formula, space group, system, theory, result
Nb2N, "I4_1/amd, #141", -, PBEsol+DMFT, largest lasting moment of a d shell in the paramagnet 0.078 μB; largest instantaneous moment of a d shell 1.667 μB; mass enhancement of the quasiparticles 1.105
Fe5Ga2Ge, "I4/mmm, #139", -, PBEsol+DMFT, largest lasting moment of a d shell in the paramagnet 2.293 μB; largest instantaneous moment of a d shell 2.578 μB
VMo2O8, "P-3m1, #164", -, PBEsol+DMFT, largest lasting moment of a d shell in the paramagnet 0.870 μB; largest instantaneous moment of a d shell 1.537 μB
Ba3HfMn2O9, "P-3m1, #164", shear strain of +1.5% between the [0001] and [11-20] directions, PBEsol+DMFT, largest lasting moment of a d shell in the paramagnet 2.980 μB; largest instantaneous moment of a d shell 3.180 μB
La2PdAuO6, "R-3, #148", -, PBEsol+DMFT, largest lasting moment of a d shell in the paramagnet 0.086 μB; largest instantaneous moment of a d shell 1.129 μB; mass enhancement of the quasiparticles 1.031
Co2Ag2Cu3, "R3m, #160", under 6 GPa, PBEsol+DMFT, largest lasting moment of a d shell in the paramagnet 1.145 μB; largest instantaneous moment of a d shell 1.701 μB; mass enhancement of the quasiparticles 3.081
CaMnAs, "P4/nmm, #129", under 4.5 GPa, PBEsol+DMFT, largest lasting moment of a d shell in the paramagnet 2.587 μB; largest instantaneous moment of a d shell 2.978 μB
Ni7GaAs2, "I4/mmm, #139", "(001) biaxial strain, ε = -1%", PBEsol+DMFT, largest lasting moment of a d shell in the paramagnet 0.071 μB; largest instantaneous moment of a d shell 0.995 μB; mass enhancement of the quasiparticles 1.366